We ran PBEsol ΔSCF on r2SCAN+rVV10 geometries on a C atom (in C8H21HfN2O; bonded to 2 H, N and C; one of 4 alike) of the adsorbed product of the step O-Hf(NEt2)3* + H2O → O-Hf(NEt2)2(OH)* + HNEt2 (earlier: Hf(NEt2)4 binds at O-H and loses NEt2 as HNEt2) on SiO<sub>2</sub>(101) (α-cristobalite, single SiOH: 4.9 nm⁻²) (θ = 0.61 nm⁻²) (remark: not checked against measurements; the product may have lower forms) and found that its core-level C 1s binding-energy shift (relative to C bonded to 2 H, N and C in gaseous Hf(NEt2)4, a mean over 8 such atoms) is -0.14 eV.

When a C atom (in a molecule with no bond to the surface; bonded to 2 H, C and Ru; one of 2 alike) of intact adsorbed (2,4-dimethylpentadienyl)(ethylcyclopentadienyl)ruthenium on a-Al<sub>2</sub>O<sub>3</sub> (7.2 OH/nm²) (θ = 0.90 nm⁻²) is calculated with r2SCAN ΔSCF on r2SCAN+rVV10 geometries (remark: not checked against measurements; one small patch, and a learned potential made the glass; the surface is metastable, as it has a lower form), the core-level C 1s binding-energy shift (relative to C bonded to 2 H, C and Ru in gaseous Ru(EtCp)(dmpd)) is -0.25 eV, the initial-state part of the C 1s shift (relative to C bonded to 2 H, C and Ru in gaseous Ru(EtCp)(dmpd)) is 0.43 eV and the final-state (screening) part of the C 1s shift (relative to C bonded to 2 H, C and Ru in gaseous Ru(EtCp)(dmpd)) is -0.68 eV.

We ran r2SCAN ΔSCF on r2SCAN+rVV10 geometries on a C atom (bonded to 3 H and C; 2.1 Å above the adsorbate-free surface's top heavy atom; one of 2 alike) of intact adsorbed SiH3(NiPr2) on bare monoclinic HfO2(-111) (coverage 0.76 per nm²) (remark: not checked against measurements; at best metastable, as a reacted form is lower) and found that its C 1s binding energy minus that of C bonded to 3 H and C in gaseous SiH<sub>3</sub>(NiPr<sub>2</sub>) is -0.33 eV, its initial-state contribution to the C 1s core-level shift relative to C bonded to 3 H and C in gas-phase SiH<sub>3</sub>(NiPr<sub>2</sub>) is 0.81 eV and its C 1s BE shift due to final-state effects (ref. C bound to 3 H and C in SiH<sub>3</sub>(NiPr<sub>2</sub>) vapour) is -1.14 eV.

We ran HSE06 ΔSCF on a C atom (bonded to 1 H at 1.09 Å and 3 Si at 1.86 to 1.90 Å; bonded to the added H; 2.2 Å into the 4H-SiC from the interface) at a Si vacancy with added 2 H (charge 0; 2.1 Å into the 4H-SiC from the interface) in a stack of SiO<sub>2</sub>/4H-SiC(11-20) interface (remark: atoms' shifts narrowly missed their lab check; one small model of the interface) and found that its E<sub>B</sub>(C 1s, with defect) − E<sub>B</sub>(C 1s, same atom without defect) is -0.06 eV.

When a C atom (in C2H3O2; bonded to 2 O and C) of reacted acetic acid (split into C2H3O2 (on Si) and H (on N)) on amorphous Si<sub>3</sub>N<sub>4</sub> surface bearing 4.3 F nm⁻² and 4.3 NH nm⁻² (θ = 0.86 nm⁻²) is calculated with r2SCAN ΔSCF on r2SCAN+rVV10 geometries (remark: not checked against measurements; one small patch, and a learned potential made the glass; the surface is metastable, as it has a lower form; other products may be lower; less sure, as electrons probably drifted into a level that the hole pulls down), the C 1s binding energy minus that of C bonded to 2 O and C in gaseous AcOH is -1.26 eV and the C 1s BE shift due to final-state effects (ref. C bound to 2 O and C in AcOH vapour) is -1.73 eV.

When a C atom (bonded to 3 H and In; C-In 2.24 Å; one of 2 alike) of intact adsorbed InMe3 on bare, unpassivated (10-10) GaN (θ = 1.01 nm⁻²) is calculated with r2SCAN ΔSCF on r2SCAN+rVV10 geometries (remark: not checked against measurements; at best metastable, as a reacted form is lower), the C 1s core-level shift relative to C bonded to 3 H and In in gas-phase InMe3 is -1.19 eV, the C 1s ΔE<sub>i</sub>, initial-state part, relative to C bonded to 3 H and In in gaseous TMIn is 0.54 eV and the ΔBE_FS(C 1s) vs. C bonded to 3 H and In in gas-phase In(CH3)3 is -1.73 eV.

We ran PBEsol ΔSCF on r2SCAN+rVV10 geometries on a C atom (bonded to 3 H and Hf) of intact adsorbed Hf(MeCp)2Me(OMe) on Ru(0001) with a quarter monolayer of atomic oxygen adsorbed at hcp hollows in a (2×2) arrangement (θ = 0.57 nm⁻²) (remark: not checked against measurements; at best metastable, as a reacted form is lower) and found that its core-level C 1s binding-energy shift (relative to C bonded to 3 H and Hf in gaseous Hf(MeCp)2Me(OMe), after adding the adsorbate-free surface's work function) is -0.34 eV.

When a C atom (bonded to H, 2 C and Ru; C-C 1.42 to 1.43 Å, C-Ru 2.30 Å; one of 5 alike) of intact adsorbed RuCp2 on bare, unpassivated (110) RuAl (θ = 1.00 nm⁻²) is calculated with PBEsol ΔSCF on r2SCAN+rVV10 geometries (remark: not checked against measurements; partly dissociated, with a bond stretched by over 18%; at best metastable, as a reacted form is lower), the C 1s core-level shift relative to C bonded to H, 2 C and Ru in gas-phase RuCp2 (adsorbate-free surface's work function added) is -0.73 eV.